1. Y2Mg2Cu15 in R-3m: r²SCAN resistivity times mean free path along worst axis 11.5 ×10⁻¹⁶ Ω m²
2. La2Pt3GaSn4 in P-4m2: r²SCAN resistivity times mean free path along worst axis 46.3 ×10⁻¹⁶ Ω m²
3. Ca2Cu4AgGa3 in P-4m2: r²SCAN resistivity times mean free path along worst axis 17.5 ×10⁻¹⁶ Ω m²
4. Mg2Ni in Fddd: r²SCAN resistivity times mean free path along worst axis 18.3 ×10⁻¹⁶ Ω m²
5. Pd5AgTe in P4/mmm: r²SCAN resistivity times mean free path along worst axis 17.1 ×10⁻¹⁶ Ω m²
6. La5AgSn3 in P63/mcm: r²SCAN resistivity times mean free path along worst axis 98.3 ×10⁻¹⁶ Ω m², spin polarisation of current 80 %
7. Pr2Co14Al3 in R-3m: r²SCAN resistivity times mean free path along worst axis 20.1 ×10⁻¹⁶ Ω m², spin polarisation of current 69 %
8. Sc2Mn3Ru in P63/mmc: r²SCAN resistivity times mean free path along worst axis 33.5 ×10⁻¹⁶ Ω m²
9. V2RuIr in Immm: r²SCAN resistivity times mean free path along worst axis 24.3 ×10⁻¹⁶ Ω m²
10. La4SnAs2S in P2/m: r²SCAN+rVV10 resistivity times mean free path along worst axis 105 ×10⁻¹⁶ Ω m²
11. TaAlB4 in P6/mmm: r²SCAN resistivity times mean free path along worst axis 22.6 ×10⁻¹⁶ Ω m²
12. MgHf2Cu6 in P6/mmm: r²SCAN resistivity times mean free path along worst axis 14.6 ×10⁻¹⁶ Ω m²
13. RbNaIn4 in P6/mmm: r²SCAN resistivity times mean free path along worst axis 47.2 ×10⁻¹⁶ Ω m²
14. Co4Ir3 in P-1: r²SCAN resistivity times mean free path along worst axis 9.11 ×10⁻¹⁶ Ω m², spin polarisation of current 10 %
15. Mg2HfIn4 in Cmmm: r²SCAN resistivity times mean free path along worst axis 27.5 ×10⁻¹⁶ Ω m²
16. Cu4Au4Zn in I4/mmm: r²SCAN resistivity times mean free path along worst axis 11.0 ×10⁻¹⁶ Ω m²